SCAN gives CdIn2GeO6 (R-3) (on the lattice of CdIn2SiO6) a computed E_gap of 1.68 eV.
MS-B86bl predicts that CGe2Mo2Sn (I-4m2) has an electronic DOS in a window of about ±0.2 eV centered on the Fermi energy of 0.568 states/eV per atom.
M06-HF gives Ga5InSb6 (P3m1) a computed lowest direct band-gap energy E_dir of 4.956 eV.
PBEsol predicts that AuGeSc (F-43m) has a highest zone-center phonon frequency of the computed cell of 250.7 1/cm.
LDA gives CdTe2Zn (P3m1) an E_form of -0.09 eV atom⁻¹.
PBEsol gives ZrNbSe4 (I-4m2) (-1% uniaxial strain along [001]) an atomic volume of 22.5 Å³/atom.
PBEsol predicts that LiNbO8Ta2 (Cm) (remark: doubtful) has a harmonic average of the effective mass of holes over crystal directions of 3.692 m_e.
HSE06 predicts that GeSi5Sn6 (Cm) has a Voigt–Reuss–Hill shear modulus of 42.40 GPa, a VRH Young's modulus of 104.1 GPa, a highest zone-center phonon frequency of the computed cell of 468.0 1/cm, a mixing enthalpy with respect to Imm2 SnGe and Imm2 SnSi of 6.217 meV/atom, a Hill-averaged Poisson ratio of 0.228 and a Vickers hardness predicted by an empirical model of 6.402 GPa.
LDA predicts that Ge2SeTe (R3m) (uniaxial strain ∥ [1-100]: -1.5%) has an energy relative to the unstrained structure of 1.176 meV/atom and a uniaxial tensile stress (negative in compression) of -0.972 GPa.
PBEsol predicts that F3InV (Pm-3m) has a net magnetic moment μ of 0.00 Bohr magnetons per atom.
HSE06 predicts that Ti3Ir2Pt (P4/mmm) (+1.2% biaxial strain in the (001) plane) (remark: doubtful) has an energy relative to the unstrained structure of 5.132 meV/atom.
PBEsol predicts that B2Co2Ta (Fmmm) has an electronic DOS in a window of about ±0.4 eV centered on the Fermi energy of 0.584 states/eV per atom and a highest zone-center phonon frequency of the computed cell of 676.8 1/cm.
r²SCAN predicts that ScTi2B4 (Immm) has an electron-phonon coupling strength λ of 0.316 and a 300 K electron mean free path of 7.614 nm.
vdW-DF2 predicts that BrSSb (C2/m) (at 2 GPa) has a lowest q = 0 optical phonon frequency ν_opt (minus sign if imaginary) of 39.40 1/cm.
r²SCAN gives InGaB2N4 (I-42m) (at 3 GPa) (remark: without LO-TO splitting) a highest optical phonon frequency at Γ of 918 1/cm.
HSE06 predicts that Ni4S3Te (Pm) (in the Be4TeS3 lattice) has a computed E_gap of 0.00 eV.
MS1 predicts that Cu3V (Pm-3m) has a net magnetic moment μ of 0.83 Bohr magnetons per atom.
r²SCAN gives O5Sc2Sr2 (P4/mmm) (remark: doubtful) a harmonic average of the effective mass of holes over crystal directions of 1.182 m_e.
r²SCAN predicts that Cd3HgSeTe3 (Amm2) (on the lattice of Pb3HgSeTe3) has a ⟨d_NN⟩ of 2.766 Å and an average distance from the Cd site to its first coordination shell of 3.287 Å.
PET-MAD-S 1.6 (machine-learned potential) gives CuTi2 (P21/m) (remark: doubtful) a B_0 of 111 GPa.
N12 gives Cd3Hg2S4Te (Imm2) (+3% biaxial strain parallel to (100)) (remark: without LO-TO splitting) a highest optical phonon frequency at Γ of 260 1/cm.
HSE06 gives Al5GaN5Sb (R3) a computed lowest direct band-gap energy E_dir of 1.830 eV.
PBEsol predicts that Co2Ir (P-6m2) (remark: not the ground state) has an E_form of 0.07 eV atom⁻¹.
r2SCAN+D4 predicts that MgCdSeS (Pmm2) (-1.5% biaxial strain in the (001) plane) has a computed lowest direct band-gap energy E_dir of 1.543 eV.
PBEsol gives AgNaSe (F-43m) a B_0 of 45 GPa.
HSE06 predicts that H6MnNa3 (R-3) (-1.2% biaxial strain parallel to (11-20)) has a computed E_gap of 2.42 eV.
PET-OMAD-S+D3(BJ) (machine-learned potential) gives BeS4Zn3 (P3m1) a Voigt–Reuss–Hill shear modulus of 37.59 GPa, a VRH Young's modulus of 98.36 GPa, an elastic modulus C11 of 133.9 GPa, an elastic modulus C12 of 62.75 GPa, an elastic modulus C13 of 51.65 GPa and an elastic modulus C33 of 171.8 GPa.
r²SCAN predicts that GaIrMgTi (F-43m) (ε = +2% along [111], all other strain components zero) has an energy relative to the unstrained structure of 5.184 meV/atom and a uniaxial tensile stress (negative in compression) of 5.684 GPa.
PBEsol predicts that MoPd4W (P4/mmm) (remark: doubtful) has a phonon-limited basal-plane resistivity at 300 K of 9.729 micro-ohm cm, a phonon-limited resistivity along the c axis at 300 K of 15.86 micro-ohm cm, an electron-phonon coupling strength λ of 0.456 and a 300 K electron mean free path of 7.932 nm.
HSE06 gives Sn3CuO4 (Amm2) an electronic DOS in a window of about ±0.2 eV centered on the Fermi energy of 0.172 states/eV per atom.
BEEF-vdW gives BrClCsCu (Cmcm) an atomic volume of 32.9 Å³/atom.
OFR2 gives Ta2ZrCN2 (P3m1) an electronic DOS in a window of about ±0.2 eV centered on the Fermi energy of 0.397 states/eV per atom.